Relaxed structures from a DFT study of Ni at the Σ11 (332)[1-10] symmetric tilt grain boundary in fcc Cu

They can include metastable forms and reference structures, such as a clean host or a free molecule. Learned potentials proposed many of the starting structures, and made any amorphous part.

A slab (247 Cu and 1 Ni atoms), relaxed in r2SCAN with the first 40 atoms held:
248
Lattice="10.1135 0 0 5.0567 11.8591 0 0 0 36.2" pbc="T T F"
Cu 3.795 3.041 16.538
Cu 6.323 3.041 16.538
Cu 8.852 3.041 16.538
Cu 11.379 3.041 16.538
Cu 2.531 0.816 16.65
Cu 5.059 0.816 16.65
Cu 7.587 0.816 16.65
Cu 10.115 0.816 16.65
Cu 6.323 10.397 17.02
Cu 8.852 10.397 17.02
Cu 11.379 10.397 17.02
Cu 13.908 10.397 17.02
Cu 3.795 6.149 17.54
Cu 6.323 6.149 17.54
Cu 8.852 6.149 17.54
Cu 11.379 6.149 17.54
Cu 5.059 8.313 17.496
Cu 7.587 8.313 17.496
Cu 10.115 8.313 17.496
Cu 12.644 8.313 17.496
Cu 1.266 0.22 18.663
Cu 3.795 0.22 18.663
Cu 6.323 0.22 18.663
Cu 8.852 0.22 18.663
Cu 2.531 2.384 18.707
Cu 5.059 2.384 18.707
Cu 7.587 2.384 18.707
Cu 10.115 2.384 18.707
Cu 3.795 4.467 19.183
Cu 6.323 4.467 19.183
Cu 8.852 4.467 19.183
Cu 11.379 4.467 19.183
Cu 5.059 6.745 19.553
Cu 7.587 6.745 19.553
Cu 10.115 6.745 19.553
Cu 12.644 6.745 19.553
Cu 6.323 8.971 19.665
Cu 8.852 8.971 19.665
Cu 11.379 8.971 19.665
Cu 13.908 8.971 19.665
Cu 6.32 11.563 6.494
Cu 8.848 11.563 6.494
Cu 11.377 11.563 6.494
Cu 13.905 11.563 6.494
Cu 5.056 9.447 6.796
Cu 7.584 9.447 6.796
Cu 10.113 9.448 6.796
Cu 12.641 9.447 6.796
Cu 3.792 7.31 7.146
Cu 6.32 7.31 7.146
Cu 8.849 7.31 7.146
Cu 11.377 7.31 7.146
Cu 2.527 5.164 7.498
Cu 5.056 5.164 7.499
Cu 7.584 5.164 7.499
Cu 10.113 5.164 7.498
Cu 3.792 3.02 7.849
Cu 6.321 3.02 7.849
Cu 8.849 3.02 7.849
Cu 11.377 3.02 7.849
Cu 2.528 0.905 8.238
Cu 5.056 0.905 8.238
Cu 7.585 0.905 8.238
Cu 10.113 0.905 8.238
Cu 6.321 10.574 8.7
Cu 8.85 10.574 8.7
Cu 11.378 10.574 8.7
Cu 13.906 10.574 8.7
Cu 5.058 8.39 9.038
Cu 7.586 8.39 9.037
Cu 10.114 8.39 9.037
Cu 12.643 8.39 9.037
Cu 3.793 6.219 9.392
Cu 6.321 6.219 9.392
Cu 8.85 6.219 9.392
Cu 11.378 6.219 9.392
Cu 2.53 4.052 9.754
Cu 5.058 4.051 9.755
Cu 7.587 4.052 9.754
Cu 10.115 4.052 9.754
Cu 1.267 1.911 10.167
Cu 3.795 1.911 10.167
Cu 6.323 1.911 10.167
Cu 8.852 1.911 10.167
Cu 5.06 11.649 10.59
Cu 7.589 11.649 10.59
Cu 10.117 11.649 10.59
Cu 12.645 11.649 10.59
Cu 6.324 9.473 10.935
Cu 8.853 9.473 10.935
Cu 11.381 9.473 10.935
Cu 13.909 9.473 10.935
Cu 5.06 7.298 11.287
Cu 7.589 7.298 11.287
Cu 10.117 7.298 11.287
Cu 12.645 7.298 11.287
Cu 3.796 5.125 11.654
Cu 6.324 5.125 11.654
Cu 8.853 5.125 11.654
Cu 11.381 5.125 11.654
Cu 2.53 2.976 12.062
Cu 5.058 2.975 12.062
Cu 7.587 2.975 12.062
Cu 10.115 2.975 12.062
Cu 1.265 0.861 12.523
Cu 3.793 0.861 12.523
Cu 6.321 0.861 12.523
Cu 8.85 0.861 12.523
Cu 5.057 10.546 12.85
Cu 7.585 10.546 12.85
Cu 10.113 10.546 12.85
Cu 12.642 10.546 12.85
Cu 3.792 8.378 13.187
Cu 6.32 8.378 13.187
Cu 8.848 8.378 13.187
Cu 11.377 8.378 13.187
Cu 5.056 6.207 13.545
Cu 7.585 6.207 13.545
Cu 10.113 6.207 13.545
Cu 12.642 6.207 13.545
Cu 3.793 4.029 13.945
Cu 6.322 4.029 13.945
Cu 8.85 4.029 13.945
Cu 11.378 4.029 13.945
Cu 2.529 1.956 14.467
Cu 5.058 1.956 14.467
Cu 7.586 1.956 14.467
Cu 10.115 1.956 14.467
Cu 6.323 11.605 14.767
Cu 8.851 11.605 14.767
Cu 11.379 11.605 14.767
Cu 13.908 11.605 14.766
Cu 5.058 9.427 15.109
Cu 7.587 9.427 15.109
Cu 10.115 9.427 15.109
Cu 12.643 9.428 15.109
Cu 3.795 7.3 15.439
Cu 6.323 7.3 15.439
Cu 8.852 7.3 15.439
Cu 11.38 7.3 15.439
Cu 2.531 5.069 15.775
Cu 5.059 5.068 15.776
Cu 7.587 5.068 15.776
Cu 10.116 5.069 15.775
Cu 5.059 10.999 20.428
Cu 7.587 10.998 20.429
Cu 10.116 10.998 20.428
Cu 12.644 10.998 20.429
Cu 1.266 1.37 20.766
Cu 3.795 1.37 20.765
Cu 6.324 1.37 20.765
Cu 8.852 1.37 20.766
Cu 2.53 3.497 21.094
Cu 5.058 3.497 21.094
Cu 7.587 3.497 21.094
Cu 10.115 3.498 21.094
Cu 3.795 5.676 21.436
Cu 6.323 5.676 21.436
Cu 8.851 5.676 21.436
Cu 11.38 5.676 21.435
Cu 5.058 7.887 21.735
Cu 7.586 7.887 21.733
Cu 10.115 7.887 21.735
Cu 12.644 7.887 21.733
Cu 6.322 9.96 22.259
Cu 8.85 9.96 22.259
Cu 11.379 9.96 22.259
Cu 13.908 9.96 22.259
Cu 2.529 0.277 22.661
Cu 5.057 0.277 22.66
Cu 7.585 0.277 22.661
Cu 10.114 0.277 22.662
Cu 1.264 2.449 23.018
Cu 3.793 2.448 23.017
Cu 6.321 2.448 23.017
Cu 8.85 2.449 23.017
Cu 2.529 4.617 23.351
Cu 5.058 4.617 23.351
Cu 7.586 4.617 23.351
Cu 10.115 4.619 23.353
Cu 3.794 6.792 23.677
Cu 6.323 6.793 23.677
Cu 8.851 6.793 23.677
Cu 11.38 6.793 23.677
Cu 5.06 8.906 24.141
Cu 7.589 8.907 24.141
Cu 10.116 8.907 24.141
Cu 12.644 8.907 24.141
Cu 6.326 11.054 24.555
Cu 8.854 11.055 24.554
Cu 11.382 11.055 24.554
Cu 13.91 11.054 24.555
Cu 2.533 1.368 24.919
Cu 5.061 1.369 24.919
Cu 7.59 1.368 24.919
Cu 10.118 1.368 24.92
Cu 3.796 3.545 25.267
Cu 6.326 3.545 25.267
Cu 8.854 3.546 25.266
Cu 11.381 3.546 25.267
Cu 2.533 5.721 25.605
Cu 5.061 5.721 25.608
Cu 7.588 5.721 25.606
Cu 10.118 5.726 25.611
Cu 3.794 7.841 26.032
Cu 6.326 7.841 26.032
Cu 8.857 7.84 26.034
Cu 11.376 7.841 26.035
Cu 5.059 9.979 26.454
Cu 7.592 9.977 26.456
Cu 10.116 9.978 26.456
Cu 12.64 9.977 26.456
Cu 1.266 0.288 26.816
Cu 3.795 0.289 26.815
Cu 6.321 0.289 26.815
Cu 8.85 0.288 26.816
Cu 2.528 2.465 27.165
Cu 5.058 2.465 27.166
Cu 7.589 2.465 27.165
Cu 10.115 2.463 27.167
Cu 3.79 4.649 27.499
Cu 6.325 4.649 27.499
Cu 8.856 4.654 27.496
Cu 11.374 4.654 27.496
Cu 7.597 6.836 27.95
Ni 10.114 6.823 27.922
Cu 5.057 6.836 27.955
Cu 12.63 6.837 27.95
Cu 6.324 8.944 28.356
Cu 8.861 8.924 28.36
Cu 11.366 8.924 28.36
Cu 13.904 8.945 28.356
Cu 5.057 11.092 28.707
Cu 7.588 11.089 28.706
Cu 10.113 11.086 28.708
Cu 12.638 11.089 28.706
Cu 1.264 1.386 29.058
Cu 3.792 1.385 29.056
Cu 6.321 1.385 29.056
Cu 8.85 1.386 29.058
Cu 2.524 3.533 29.403
Cu 5.057 3.529 29.404
Cu 7.59 3.533 29.402
Cu 10.113 3.531 29.404
Cu 3.788 5.646 29.7
Cu 6.326 5.646 29.7
Cu 8.863 5.669 29.685
Cu 11.364 5.668 29.685

A slab (248 Cu and 1 Ni atoms), relaxed in r2SCAN with the first 40 atoms held:
249
Lattice="10.1135 0 0 5.0567 11.8591 0 0 0 36.2" pbc="T T F"
Cu 3.795 3.041 16.538
Cu 6.323 3.041 16.538
Cu 8.852 3.041 16.538
Cu 11.379 3.041 16.538
Cu 2.531 0.816 16.65
Cu 5.059 0.816 16.65
Cu 7.587 0.816 16.65
Cu 10.115 0.816 16.65
Cu 6.323 10.397 17.02
Cu 8.852 10.397 17.02
Cu 11.379 10.397 17.02
Cu 13.908 10.397 17.02
Cu 3.795 6.149 17.54
Cu 6.323 6.149 17.54
Cu 8.852 6.149 17.54
Cu 11.379 6.149 17.54
Cu 5.059 8.313 17.496
Cu 7.587 8.313 17.496
Cu 10.115 8.313 17.496
Cu 12.644 8.313 17.496
Cu 1.266 0.22 18.663
Cu 3.795 0.22 18.663
Cu 6.323 0.22 18.663
Cu 8.852 0.22 18.663
Cu 2.531 2.384 18.707
Cu 5.059 2.384 18.707
Cu 7.587 2.384 18.707
Cu 10.115 2.384 18.707
Cu 3.795 4.467 19.183
Cu 6.323 4.467 19.183
Cu 8.852 4.467 19.183
Cu 11.379 4.467 19.183
Cu 5.059 6.745 19.553
Cu 7.587 6.745 19.553
Cu 10.115 6.745 19.553
Cu 12.644 6.745 19.553
Cu 6.323 8.971 19.665
Cu 8.852 8.971 19.665
Cu 11.379 8.971 19.665
Cu 13.908 8.971 19.665
Cu 2.526 1.809 6.167
Cu 6.33 11.578 6.479
Cu 8.836 11.578 6.479
Cu 11.371 11.562 6.491
Cu 13.908 11.562 6.491
Cu 7.584 9.443 6.798
Cu 12.64 9.449 6.791
Cu 5.06 9.454 6.799
Cu 10.107 9.454 6.798
Cu 3.79 7.309 7.145
Cu 6.319 7.31 7.147
Cu 8.85 7.311 7.147
Cu 11.378 7.309 7.145
Cu 2.527 5.151 7.481
Cu 5.058 5.164 7.499
Cu 7.584 5.164 7.498
Cu 10.11 5.164 7.499
Cu 3.794 3.021 7.853
Cu 6.322 3.019 7.855
Cu 8.847 3.019 7.855
Cu 11.373 3.021 7.854
Cu 5.047 0.901 8.241
Cu 7.584 0.902 8.237
Cu 10.122 0.9 8.241
Ni 2.527 0.868 8.303
Cu 6.323 10.568 8.702
Cu 8.848 10.568 8.703
Cu 11.373 10.576 8.696
Cu 13.91 10.575 8.695
Cu 5.057 8.388 9.038
Cu 7.586 8.387 9.038
Cu 10.115 8.388 9.038
Cu 12.642 8.393 9.032
Cu 3.789 6.213 9.387
Cu 6.32 6.216 9.393
Cu 8.85 6.217 9.393
Cu 11.381 6.213 9.387
Cu 5.054 4.049 9.757
Cu 10.118 4.05 9.757
Cu 2.529 4.053 9.767
Cu 7.586 4.052 9.757
Cu 1.27 1.911 10.175
Cu 3.791 1.911 10.175
Cu 6.32 1.91 10.165
Cu 8.854 1.91 10.165
Cu 5.061 11.647 10.59
Cu 10.115 11.648 10.589
Cu 12.645 11.648 10.588
Cu 7.588 11.651 10.582
Cu 6.324 9.47 10.939
Cu 8.853 9.469 10.94
Cu 11.38 9.475 10.931
Cu 13.911 9.475 10.931
Cu 5.059 7.295 11.286
Cu 7.589 7.296 11.286
Cu 10.119 7.295 11.285
Cu 12.645 7.299 11.282
Cu 3.797 5.127 11.658
Cu 6.324 5.125 11.655
Cu 8.853 5.125 11.655
Cu 11.381 5.127 11.657
Cu 2.53 2.976 12.071
Cu 5.059 2.975 12.065
Cu 7.587 2.974 12.06
Cu 10.115 2.975 12.065
Cu 1.264 0.86 12.526
Cu 3.794 0.86 12.526
Cu 6.321 0.86 12.519
Cu 8.851 0.86 12.519
Cu 5.058 10.545 12.849
Cu 7.586 10.549 12.845
Cu 10.113 10.545 12.848
Cu 12.642 10.545 12.85
Cu 3.792 8.378 13.184
Cu 6.32 8.376 13.189
Cu 8.849 8.376 13.188
Cu 11.377 8.379 13.184
Cu 5.057 6.207 13.546
Cu 7.585 6.207 13.545
Cu 10.113 6.207 13.547
Cu 12.642 6.208 13.545
Cu 3.794 4.03 13.948
Cu 6.322 4.03 13.946
Cu 8.849 4.03 13.946
Cu 11.378 4.03 13.948
Cu 2.53 1.955 14.469
Cu 5.059 1.955 14.469
Cu 7.586 1.955 14.464
Cu 10.114 1.955 14.468
Cu 6.323 11.604 14.767
Cu 8.851 11.604 14.767
Cu 11.379 11.605 14.765
Cu 13.908 11.605 14.765
Cu 5.058 9.427 15.108
Cu 7.587 9.428 15.107
Cu 10.115 9.427 15.108
Cu 12.644 9.426 15.11
Cu 3.796 7.301 15.438
Cu 6.324 7.3 15.44
Cu 8.852 7.3 15.44
Cu 11.38 7.301 15.438
Cu 2.531 5.069 15.777
Cu 5.059 5.069 15.776
Cu 7.587 5.069 15.777
Cu 10.115 5.069 15.776
Cu 5.059 10.999 20.428
Cu 7.588 10.998 20.428
Cu 10.116 10.999 20.428
Cu 12.645 10.998 20.428
Cu 1.268 1.371 20.764
Cu 3.796 1.371 20.764
Cu 6.325 1.371 20.764
Cu 8.853 1.371 20.764
Cu 2.531 3.498 21.095
Cu 5.059 3.498 21.094
Cu 7.588 3.498 21.095
Cu 10.116 3.498 21.095
Cu 3.795 5.676 21.437
Cu 6.324 5.676 21.437
Cu 8.852 5.676 21.437
Cu 11.381 5.676 21.437
Cu 5.059 7.885 21.736
Cu 7.588 7.885 21.736
Cu 10.116 7.886 21.736
Cu 12.644 7.885 21.735
Cu 6.323 9.959 22.258
Cu 8.852 9.959 22.258
Cu 11.38 9.959 22.259
Cu 13.908 9.959 22.258
Cu 2.53 0.277 22.658
Cu 5.058 0.277 22.659
Cu 7.587 0.277 22.658
Cu 10.115 0.277 22.659
Cu 1.265 2.448 23.017
Cu 3.793 2.448 23.017
Cu 6.322 2.448 23.017
Cu 8.85 2.448 23.017
Cu 2.53 4.616 23.354
Cu 5.059 4.616 23.353
Cu 7.587 4.617 23.353
Cu 10.115 4.616 23.353
Cu 3.795 6.79 23.68
Cu 6.324 6.79 23.68
Cu 8.852 6.791 23.681
Cu 11.38 6.791 23.681
Cu 5.061 8.905 24.141
Cu 7.589 8.905 24.141
Cu 10.118 8.905 24.142
Cu 12.646 8.905 24.141
Cu 6.327 11.055 24.55
Cu 8.855 11.055 24.55
Cu 11.384 11.054 24.55
Cu 13.912 11.055 24.55
Cu 2.534 1.368 24.917
Cu 5.063 1.368 24.917
Cu 7.591 1.368 24.917
Cu 10.119 1.368 24.917
Cu 3.799 3.544 25.268
Cu 6.327 3.544 25.268
Cu 8.856 3.544 25.269
Cu 11.384 3.544 25.269
Cu 2.535 5.719 25.613
Cu 5.063 5.719 25.613
Cu 7.591 5.719 25.613
Cu 10.12 5.719 25.614
Cu 3.798 7.84 26.037
Cu 6.326 7.84 26.037
Cu 8.854 7.84 26.037
Cu 11.383 7.84 26.037
Cu 5.061 9.981 26.449
Cu 7.59 9.981 26.45
Cu 10.118 9.981 26.45
Cu 12.646 9.981 26.45
Cu 1.268 0.288 26.812
Cu 3.796 0.288 26.812
Cu 6.324 0.288 26.812
Cu 8.852 0.288 26.812
Cu 2.533 2.46 27.166
Cu 5.061 2.46 27.166
Cu 7.589 2.46 27.166
Cu 10.118 2.46 27.167
Cu 3.796 4.644 27.504
Cu 6.325 4.644 27.504
Cu 8.853 4.644 27.504
Cu 11.381 4.644 27.504
Cu 5.059 6.835 27.966
Cu 7.588 6.835 27.967
Cu 10.116 6.835 27.967
Cu 12.644 6.835 27.967
Cu 6.324 8.949 28.355
Cu 8.852 8.949 28.355
Cu 11.381 8.949 28.355
Cu 13.909 8.949 28.354
Cu 5.059 11.094 28.705
Cu 7.587 11.093 28.706
Cu 10.116 11.093 28.706
Cu 12.644 11.094 28.706
Cu 1.267 1.38 29.058
Cu 3.795 1.38 29.058
Cu 6.323 1.38 29.058
Cu 8.852 1.38 29.058
Cu 2.531 3.517 29.408
Cu 5.059 3.517 29.408
Cu 7.588 3.517 29.408
Cu 10.116 3.517 29.408
Cu 3.795 5.633 29.71
Cu 6.323 5.633 29.709
Cu 8.852 5.633 29.71
Cu 11.38 5.633 29.71
